| Formula | Space group | System | Method | Remark | Result |
|---|---|---|---|---|---|
| amorphous InGaZnO4 (a-InGaZnO4) | - | Ga atom (bonded to 4 O; 3.61 Å from the defect) at an O vacancy (charge 0; the missing O was bonded to 3 In and 1 Ga; nearest metals Ga at 1.8 Å, In at 2.0 Å, In at 2.3 Å, In at 2.6 Å and Ga at 3.6 Å) | LAK on r2SCAN geometries | such values missed their lab check; a learned potential made the glass; it may ionize in a larger cell | quadrupole interaction constant C_Q of the ⁷¹Ga nucleus 12.3 MHz |
| gas-phase reaction cod → cyclo[CCCH2CH2CHCHCH2CH2] + H2 | - | cod: 1,5-cyclooctadiene | optB88-vdW//PBE0-D3(BJ) | not checked against measurements | ΔH_298K of reaction 185.2 kJ mol⁻¹ |
| Si–Si bond cleavage by water in the Si cluster model Si(SiH3)2(OH)-SiH3 in the aqueous phase | - | +3 explicit H2O, pure H2O, associative | PBE0-D3(BJ)/SMD//B3LYP-D4 | this method missed its lab check | Gibbs free energy of the reactant complex relative to the separated reactants at 25 °C 6.3 kJ mol⁻¹; free energy of activation from the separated reactants to the first transition state at 25 °C (Si–O bond formation with 2 hydrogen transfers) 85.8 kJ mol⁻¹; relative Gibbs energy of the intermediate adduct (25 °C, separated reactants taken as zero) 86.6 kJ mol⁻¹; Gibbs energy at 25 °C of the second activated complex (Si–Si bond scission and 2 hydrogen transfers) taking the separated reactants as zero 104.5 kJ mol⁻¹; Gibbs free energy of the product complex relative to the separated reactants at 25 °C -56.2 kJ mol⁻¹ |
| aqueous conversion of [PbCl(OH)(H2O)2] (seesaw, singlet) to [PbCl(OH)] (bent, singlet) | - | water in the balanced reaction taken as liquid | ωB97M-V/SMD//B3LYP-D4 with no outer waters | not checked against measurements | standard-state Gibbs free energy change (25 °C) -0.9 kJ mol⁻¹ |
| gas-phase reaction Pt(MeCp)(CH3)3 → Pt(CH3)2 + cyclo[C(CH3)CH(CH3)CHCHCH] | - | - | r2SCAN-D4//PBE0-D3(BJ) | not checked against measurements | ΔH_298K of reaction 150.2 kJ mol⁻¹ |
| the gas-phase reaction Ge(dmamp)2 + HF → GeF(dmamp) + Hdmamp | - | dmamp: 1-dimethylamino-2-methyl-2-propoxo | transition-state theory on PBE0-D3(BJ) | not checked against measurements; the reactants first form a complex; the barrier from the reactants' complex may be much higher | log10 k_eff (s⁻¹) per molecule at 100 Pa co-reactant pressure and 200 °C 2.6; log10 k_eff (s⁻¹) per molecule at 100 Pa co-reactant pressure and 300 °C 2.6; log10 k_eff (s⁻¹) per molecule at 100 Pa co-reactant pressure and 400 °C 2.5 |
| intermediate in the aqueous cleavage of the Si-N bond of Si(NH2)3-NHCH3 (a cluster model of SiCN) by water | - | 3 further explicit waters, in pure water, associative path; at this point: adduct | ωB97M-V/SMD//B3LYP-D4 | - | bond order (Wiberg) of the Si–N linkage to the departing fragment 0.35; IAO net charge q(Si) of the central atom 1.72 e; intrinsic atomic orbital (IAO) charge of the departing nitrogen -0.62 e; Wiberg bond index of the newly formed Si–O bond 0.58 |
| amorphous Al2O3 with 7.2 OH per nm² | - | reaction [C6H6N]* + Mo(cht)(CO)3 → [C6H6N]Mo(cht)(CO)2* + CO (Mo(cht)(CO)3 = tricarbonyl(cycloheptatriene)molybdenum) at a full inhibitor layer of aniline (bound by aniline + OH* → C6H6N* + H2O; 4.5 per nm²), less one molecule per cell,, 1.11 nm² cell | r2SCAN+rVV10 | not checked against measurements; a spectator ligand has slipped on or left its metal; from a constrained structure, not a true saddle; one patch of a glass that a learned potential made; the slab has a lower form | ΔETS (vs. separated reactants) 1.54 eV; activation barrier relative to the adsorbed state 2.25 eV |
| dissociation step *CH2CH → *CH2 + *CH on the (111) facet of Rh | - | - | optB88-vdW//rev-vdW-DF2 | not checked against measurements | reaction energy for separately adsorbed reactants and products -0.21 eV |
| rutile TiO2 | - | (111)-oriented film at 25% of the full misfit strain on IrO2, C2/m symmetry, axes of the ideal rutile cell, a ≤ b | r2SCAN+rVV10 | this method missed its lab check; its symmetry isn't settled; r2SCAN+rVV10 missed a lab check of how strain shifts anatase's soft mode; undoped rutile TiO2 comes out much too soft | soft-mode frequency (E ∥ a) 110 cm^-1; b-axis soft-mode frequency 110 cm^-1; soft phonon frequency for polarization along c 77 cm^-1; soft-mode share of the a-axis lattice permittivity 0.44; soft-mode fraction of the ionic dielectric constant along b 0.44; soft-mode fraction of the ionic dielectric tensor component ε_ion,cc 0.33 |
| amorphous HfO2 with 6.7 OH/nm² | - | (benzene)(1,3-cyclohexadiene)ruthenium adsorbed, in-plane cell area 1.19 nm² | transition-state theory on optB88-vdW//r2SCAN+rVV10 | not checked against measurements; one patch of a glass that a learned potential made | kB T² d ln k_des/dT for molecular desorption at 250 °C 1.23 eV; lg(k_des/s⁻¹), molecular desorption, T = 150 °C 3.0; lg(k_des/s⁻¹), molecular desorption, T = 250 °C 5.9; lg(k_des/s⁻¹), molecular desorption, T = 350 °C 7.7; lg(k_des/s⁻¹), molecular desorption, T = 450 °C 9.1 |
| aqueous cleavage of the B-N bond of B(NH2)(OH)-NHB(NH2)2 (a cluster model of boron nitride) by acid hydrolysis with H3O⁺ | - | 1 M etchant, 3 more waters treated explicitly, associative channel | ωB97M-V/SMD//B3LYP-D4 | this method missed its lab check | Gibbs free energy of the reactant complex relative to the separated reactants at 25 °C -6.8 kJ mol⁻¹; G_rel of the 1st TS (forming B–O bond, 25 °C, zero at separated reactants) 16.7 kJ mol⁻¹; relative Gibbs energy of intermediate 1 (adduct, 25 °C, separated reactants = 0) 3.4 kJ mol⁻¹; Gibbs free energy of TS2 (2 H transfers) relative to the separated reactants at 25 °C 9.0 kJ mol⁻¹; Gibbs free energy of the second intermediate (adduct) relative to the separated reactants at 25 °C -29.6 kJ mol⁻¹; Gibbs energy ΔG of transition state 3 (involving 3 hydrogen transfers) at 25 °C referenced to the reactants at infinite separation 16.2 kJ mol⁻¹ |
| amorphous SiO2 with 4.1 OH/nm² | - | reaction O-H* + Hf(OtBu)4 → O-Hf(OtBu)3* + tBuOH (Hf(OtBu)4 = tetrakis(tert-butoxo)hafnium) at a full inhibitor layer of (dimethylamino)trimethylsilane (bound by SiMe3(NMe2) + H* → SiC3H9* + C2H7N; 2.8 per nm²), less one molecule per cell,, A = 1.45 nm², P = 10 Pa | transition-state theory on optB88-vdW//r2SCAN+rVV10 | not checked against measurements; one patch of a glass that a learned potential made; the slab has a lower form; with estimated vibrations | Arrhenius activation energy Ea with the adsorbed state as initial state, T = 250 °C 0.59 eV; base-10 logarithm of the unimolecular rate constant from the adsorbed state in s⁻¹ at 250 °C 5.1; lg(k_rev/s⁻¹), T = 250 °C 6.8; Arrhenius activation energy for desorption of the gaseous product at 250 °C 0.67 eV; common logarithm of k_des in s⁻¹ for the volatile product at 250 °C 8.9; log10 of the reactive sticking coefficient at 250 °C -3.5 |
| gas-phase reaction Te(tBu)2 + HF → Te(tBu)F + isobutane | - | - | r2SCAN-D4//PBE0-D3(BJ) | not checked against measurements; the barrier from the reactants' complex may be much higher | ΔH^‡ at 298 K for one step, referenced to isolated reactants 167.9 kJ mol⁻¹ |
| Sn (single atom) / free-standing pristine 1L 1T-PtS2 | - | adsorbed state, 48-atom supercell of the sheet | r2SCAN+rVV10 | the spin state depends on the k-mesh | E_HOMO − E_vac (atom side) -4.99 eV; bottom empty electronic level, measured from the vacuum level on the side where the atom sits -4.40 eV |
| gaseous CuCp(NMe3) | - | name: (cyclopentadienyl)(trimethylamine)copper | r2SCAN-D4//ωB97X-D3(BJ) | not checked against measurements; the ion is at best metastable; a dipole-bound anion wouldn't show in this basis | adiabatic EA (anion relaxes to weakly associated fragments) -0.56 eV |
| alpha-BeO | - | B incorporated on the Be sublattice, charge +1, atom: O with 1 B at 1.51 Å and 3 Be at 1.73 Å, 1.5 Å from the defect | r²SCAN | - | ground-state q_Bader(O) -1.69 e; O Bader charge variation ΔQ with respect to the perfect lattice 0.03 e |
| hydroxylated bixbyite In2O3(111), with 3.4 bridging OH per nm² | - | reaction O-H* + HfCl4 → O-HfCl3* + HCl (first ligand exchange), 1.78 nm² cell | RPBE//r2SCAN+rVV10 | not checked against measurements | reactant adsorption energy (negative if bound) -0.54 eV; reaction energy at the most stable site found, from separated reactants to separated products -0.22 eV |
| amorphous In-Ga-Zn oxide (In:Ga:Zn = 4:2:3) | - | O atom (of a hydroxyl; neighbours Ga at 1.93 Å (which has 4 O), In at 2.28 Å (6 O); H at 1.010 Å; 1.01 Å from the defect) at interstitial H (charge +1; as a hydroxyl; nearest metals Ga at 2.4 Å, In at 2.7 Å, Ga at 2.8 Å, In at 2.8 Å and In at 2.8 Å) | r2SCAN with half a core hole | such values missed their lab check; a learned potential made the glass | O K-edge onset energy relative to that of the same atom in the defect-free cell 1.83 eV; ΔE_centroid (O K-edge XAS, relative to the same atom without the defect) 1.90 eV |
| bare W(110) | - | reaction Mo(NtBu)2(NMe2)2 → Mo(NtBu)(NMe2)2* + NtBu* (Mo(NtBu)2(NMe2)2 = bis(tert-butylimido)bis(dimethylamido)molybdenum) at a full inhibitor layer of aniline (bound by aniline → C6H6N* + ½ H2; 2.0 per nm²), 1.48 nm² cell | r2SCAN+rVV10 | an unconfirmed saddle | reacting Mo–N bond distance at the saddle point 3.04 Å; reacting Mo–W bond distance at the saddle point 3.89 Å; reacting N–W bond distance at the saddle point 1.84 Å |
| 3C-SiC | - | Au incorporated on the C sublattice | r²SCAN | - | QTAIM charge of the Au atom with the defect in the +3 charge state -1.12 e; QTAIM charge of the Au atom with the defect in the +2 charge state -1.37 e; QTAIM charge of the Au atom with the defect in the +1 charge state -1.42 e |
| amorphous multicomponent oxide with In, Ga and Zn cations in a mole ratio of 3:1:1 | - | O atom (of a hydroxyl; neighbours In at 2.12 Å (which has 7 O), In at 2.18 Å (6 O); H at 0.992 Å; 0.99 Å from the defect) at interstitial H (charge +1; as a hydroxyl; nearest metals In at 2.4 Å, In at 2.8 Å, Zn at 2.8 Å, In at 2.8 Å and In at 2.9 Å), 1 eV smearing, energy calibration from the experimental ZnO peak position | LAK with a full core hole on r2SCAN geometries | such values missed their lab check; a learned potential made the glass | onset energy of the oxygen K-edge NEXAFS spectrum at the 0.25 Mb level 532.97 eV; O K-edge XAS intensity-weighted average energy (IWAE, 528–548 eV) 539.54 eV; X-ray absorption peak energy Ep (O K edge, 1st of 4 peaks) 534.6 eV; O K-edge absorption peak energy (2nd of 4 peaks) 536.1 eV; E_peak (O K-edge absorption, peak 3 of 4) 539.3 eV; energy position of peak 4 of 4 in the O K-edge X-ray absorption near-edge structure 541.3 eV |
| Ru(0001) (clean surface) | - | reaction TiBr4 → TiBr3* + Br*, A = 1.01 nm², P = 10 Pa | transition-state theory on r2SCAN+rVV10 | this method missed its lab check on sticking probabilities; a higher saddle may lie on the way; other bonds change too; the adsorbed molecule has a nearly broken bond; the product can fall back, so it assumes a further step that takes 1 s | common logarithm of the net per-site reaction rate in s⁻¹ at 150 °C, competition from other reactions ignored 2.2; common logarithm of the net per-site reaction rate in s⁻¹ at 250 °C, competition from other reactions ignored 1.7; common logarithm of the net per-site reaction rate in s⁻¹ at 350 °C, competition from other reactions ignored 1.4; common logarithm of the net per-site reaction rate in s⁻¹ at 450 °C, competition from other reactions ignored 1.2 |
| gas-phase EI fragmentation RuF3Cl + e⁻ → [RuF3]⁺ + Cl + 2e⁻ | - | - | B2GP-PLYP-D3(BJ)//ωB97X-D3(BJ) | not checked against measurements; a ground state's spin is unsure | thermodynamic energy threshold E_thr at 0 K 12.99 eV |
| (110)-cut slab of B1-ZnO (Fm-3m) with 5 cationic layers and vacuum on both sides | - | without adsorbed species | r2SCAN+rVV10 | not checked against measurements | energy of the crystal that it was cut from relative to the bulk wurtzite (P63mc) phase 148.0 meV per cation |
| cubic GaAs | - | N-As pair (N_As–As_Ga), charge 0, atom: N with 3 Ga at 1.92 to 1.93 Å, part of the defect | HSE06 ΔSCF on r2SCAN geometries | such values missed their lab check; one k-point can split like atoms by about 0.3 eV | ΔEB(N 1s) relative to N_As (q = 0) -1.44 eV |
| an isolated pair of neutral F and K atoms | - | lowest electronic state found, head-on collision, by centre-of-mass energy | scalar-relativistic r2SCAN | not checked against measurements | distance of closest approach at 1 eV 1.472 Å; distance of closest approach at 3 eV 1.407 Å; distance of closest approach at 10 eV 1.248 Å; distance of closest approach at 30 eV 1.010 Å; distance of closest approach at 100 eV 0.767 Å; distance of closest approach at 300 eV 0.574 Å |
| C | Fd-3m | F interstitial, in the most stable geometry along its diffusion pathway | GGA-PBEsol | depends on the cell's size; a rival form or path lies close; the same calculation in r2SCAN missed its lab check | V_rel (q = -1, EF = VBM) 12.7 Å^3; relaxation volume ΔV_rel of the -1 charge state, Fermi energy at the conduction band edge 11.9 Å^3 |
| β-phase Si3N4(0001) with surface group densities of 6.0 nm⁻² (NH2) and 6.0 nm⁻² (NH) | - | reaction N-H* + SiMe3(NMe2) → N-SiMe2(NMe2)* + CH4 (first ligand exchange), in-plane supercell area 1.50 nm² | transition-state theory on ωB97M-V//r2SCAN+rVV10 | r2SCAN+rVV10 missed its lab check on barriers | log10 of the surface reaction rate constant in s⁻¹, starting from the adsorbed state, at 100 °C -22.0; log10 of the surface reaction rate constant in s⁻¹, starting from the adsorbed state, at 200 °C -15.1; log10 of the surface reaction rate constant in s⁻¹, starting from the adsorbed state, at 300 °C -10.6; log10 of the surface reaction rate constant in s⁻¹, starting from the adsorbed state, at 400 °C -7.5 |
| Si(OEt)4 adsorbed on a free monolayer of MoS2 | - | coverage 0.72 per nm², intact | r2SCAN+rVV10 | - | minimum non-bonding separation of adsorbate O from surface S 3.22 Å |
| gas-phase dissociative ionization e⁻ + InMe(acac) → InMe⁺ + acac + 2 e⁻ | - | acac: acetylacetonato | PBE0-D3(BJ)//ωB97X-D3(BJ) | not checked against measurements | thermodynamic energy threshold E_thr at 0 K 9.67 eV |
| Os | P6_3/mmc | freestanding [0001]-oriented nanowire, 1.24 nm in diameter,, 37-atom repeat unit | RPBE on rescaled r2SCAN geometries | not checked against measurements | E − E_bulk per atom at 0 K 1.042 eV/atom; excess energy per unit nominal surface area at 0 K 3.62 J/m² |